DFT results

Compound & Space group & System & Theory & Remark & Electron work function [eV] \\
\hline
La2Pd6Al & - & (10-10) film, about 10 Å thick (on the ordered crystal's own axes), with Lu for the outermost La & DFT-PBEsol & - & 3.9 \\
(100) tetragonal YTi$_{2}$Ga$_{2}$ surface & I4/mmm & 4.0 Å thick film & PBEsol+SOC & - & 3.8 \\
(100) orthorhombic Ta$_{4}$Ga$_{2}$N surface & Pbam & 7.2 Å thick film & hybrid DFT (HSE06) & - & 4.3 \\
Zr5Ru & C2/m & (100) surface, 10.2 Å film & DFT-PBEsol & - & 3.5 \\
(11$\bar{2}$0) hexagonal Ta$_{3}$NbC$_{2}$N$_{2}$ surface & P$\bar{6}$m2 & 7.4 Å thick film & HSE03 & - & 4.3 \\
(101) tetragonal Sc$_{3}$Pd$_{2}$ surface & P4/mmm & 12.8 Å thick film & DFT-PBEsol & - & 3.9 \\
ε-Ti2N & P42/mnm & (001) surface, 4.5 Å film & DFT (r2SCAN) & - & 3.4 \\
(010) monoclinic La$_{2}$AlSi surface & P2$_{1}$/m & 12.2 Å thick film & AM05 & - & 2.4 \\
Zr4NiGa & I422 & (100) surface, 10.0 Å film & DFT (r2SCAN) & - & 3.1 \\
(10$\bar{1}$0) hexagonal Zr$_{2}$V$_{3}$Pt surface & P6$_{3}$/mmc & 8.8 Å thick film & DFT-PBEsol & - & 3.7 \\
Ni5Ga6 & Immm & (001) surface, 11.9 Å film & vdW-DF-C09 & - & 4.6 \\
(10$\bar{1}$0) trigonal NiAgBi$_{2}$ surface & P$\bar{3}$m1 & 11.1 Å thick film & hybrid DFT (HSE06) & - & 4.1 \\
(101) tetragonal Ca$_{4}$PtAu surface & P4/mmm & 16.2 Å thick film & DFT (r2SCAN) & - & 2.7 \\
(100) tetragonal SrScSn surface & P4/nmm & 7.2 Å thick film & DFT (r2SCAN) & - & 3.2 \\
Sr$_{3}$PdSn$_{3}$Bi$_{2}$ & - & (10$\bar{1}$0)-oriented slab, thickness t ≈ 14 Å (ordered-cell indices), Ca substitution at the outermost Sr sites & DFT (r2SCAN) & - & 3.4 \\
ScAuAg & - & (110)-oriented slab, approx. thickness 7 Å, Pd instead of the outermost Ag & DFT-PBEsol & - & 4.0 \\
(100) orthorhombic Sc$_{4}$CP$_{2}$ surface & Pbam & 12.9 Å thick film & hybrid DFT (HSE06) & - & 3.7 \\
Hf2AlB6 & P6/mmm & (10-10) surface, 13.9 Å film & optB88-vdW & - & 4.7 \\
(001) orthorhombic HfTi$_{2}$Sb surface & Cmcm & 7.8 Å thick film & MS-PBEl & - & 3.9 \\
(010) orthorhombic Y$_{2}$NiGe$_{6}$ surface & Amm2 & 5.9 Å thick film & DFT (LDA) & - & 4.2 \\
(10$\bar{1}$0) hexagonal Ti$_{6}$CuGa$_{2}$ surface & P$\bar{6}$2m & 12.6 Å thick film & vdW-DF3-opt2 & - & 4.3 \\
(100) tetragonal MgMnP surface & P4/nmm & 3.7 Å thick film & hybrid DFT (HSE06) & - & 4.0 \\
(100) tetragonal Y$_{2}$Pt$_{2}$Bi surface & P4/mbm & 7.9 Å thick film & BEEF-vdW & - & 3.7 \\
Cu3Si & - & (0001) film, about 8 Å thick, with Pd for the outermost Cu & r2SCAN-L & doubtful & 4.8 \\